Computed values

cubic RuMoWV in No. 216, neutral Mo on the W site (Mo_W), 32-atom supercell
functional: HSE06 hybrid DFT
density of electronic states g(E) within roughly 0.4 eV on either side of the Fermi level: 0.742 states/eV per atom

Hf2Ti3N4 in P-3m1, C substituting for N (site 2 of 2), 1 in 16
functional: DFT (PBEsol)
density of electronic states g(E) within roughly 0.4 eV on either side of the Fermi level: 0.482 states/eV per atom

monoclinic Bi2MgO4 in No. 12, (010) slab, t_film = 6.7 Å
functional: DFT (PBEsol)
ionization potential: 5.41 eV

double perovskite Sr2AlTaO6 in Fm-3m, In substituting for Ta, 1 in 4
functional: r2SCAN meta-GGA
length of lattice vector a: 7.844 Å
mean distance between the dopant and its 6 nearest neighbours: 2.105 Å
lattice volume change on a per-atom basis: 1.934 %